We ran HSE06 ΔSCF on r²SCAN+rVV10 geometries on a C atom (bonded to 3 H and Al; one of 2 alike) of intact adsorbed AlMe2Cl on bare GaN(10-10) (coverage 1.01 per nm²) (remark: not checked against measurements; at best metastable, as a reacted form is lower) and found that its C 1s core-electron binding energy shift (ΔCEBE) relative to C attached to 3 H and Al in an isolated (CH3)2AlCl molecule is -2.10 eV.
When COOH* → CO2* + H* on Rh(211) precovered with 5.6 CO/nm² (1.07 nm² cell) is calculated with rev-vdW-DF2 (remark: the barrier may be too high, as the path starts above the reactants' lowest state), the TS O···H distance (bond cleavage) is 1.38 Å, the ν‡ (magnitude of the imaginary frequency, fixed slab) is 990 1/cm, the Q_ads^TS (Bader, net) is -0.42 e and the ΔZPE‡ (forward) is -0.22 eV.
When dissociation of adsorbed CH3C(O)CHC(CH2)O into CH3CCHC(CH2)O* and O* on Al-terminated Ni2Al3(10-11) is calculated with rev-vdW-DF2 (remark: this method missed its lab check), the energy barrier for the surface reaction from the adsorbed initial state is 0.50 eV.
We ran r²SCAN+rVV10//rev-vdW-DF2 on bond scission in SiHI3* yielding SiI3* + H* on Si-terminated HfSi(210) (axes chosen so that b < c < a) (remark: not checked against measurements; an adsorbate has partly split) and found that its reaction energy with each species adsorbed separately is -0.29 eV.
When a freestanding 1.13 nm thick membrane with (101) surface orientation, made of TiAl3 (I4/mmm) (D022 structure, 13 atomic layers, both faces Al-terminated and cut 0.87 Å above the next Al layer, 300 K, current along [1-1-1]) is calculated with r2SCAN (remark: not checked against measurements), the ballistic conductance per width G/W at -0.2 eV relative to the Fermi level is 7.12 G₀/nm, the ballistic conductance per width G/W at -0.1 eV relative to the Fermi level is 6.42 G₀/nm, the ballistic conductance per width G/W at +0.1 eV relative to the Fermi level is 4.56 G₀/nm and the ballistic conductance per width G/W at +0.2 eV relative to the Fermi level is 4.12 G₀/nm.
We ran PBEsol ΔSCF on r²SCAN+rVV10 geometries on a surface O atom (bonded to Hf, and to Ge of the adsorbate; 0.6 Å above the adsorbate-free surface's top heavy atom) beside reacted GeH4 (split into GeH3 (on O) and H (on Hf)) on bare monoclinic HfO2(001) (coverage 0.95 per nm²) (remark: its lab check passed, but had no case like this; the surface is metastable, as it has a lower form; other products may be lower) and found that its O 1s BE (vs. E_vac of the adsorbate-free surface, one-point calibration to experiment) is 536.31 eV and its O 1s binding energy shift relative to the substrate peak is 0.13 eV.
When interstitial hydrogen in amorphous indium titanium oxide (In:Ti = 5:1) (charge -1, with H bonded to In at 1.80 Å, In at 2.08 Å, and 2.67 Å from the nearest O) is calculated with r2SCAN (remark: a learned potential made the glass; this method's wavenumbers just missed their lab check), the highest harmonic wavenumber of H is 1542 1/cm and the Bader atomic charge of H is -0.41 e.
When an isolated Hf atom adsorbed at the B-type ledge of Cu(111) (triangular microfacet geometry) is calculated with transition-state theory on PBEsol with r²SCAN+rVV10's prefactor (remark: the same calculation in r2SCAN+rVV10 missed its lab check on barriers; the adatom is metastable, as it's lower once it enters or rearranges the surface), the hop frequency per pathway for crossing the descending step at 25 °C is 2.4e-08 s⁻¹, the hop frequency per pathway for crossing the descending step at 100 °C is 0.00021 s⁻¹, the hop frequency per pathway for crossing the descending step at 250 °C is 6.9 s⁻¹ and the hop frequency per pathway for crossing the descending step at 400 °C is 2200 s⁻¹.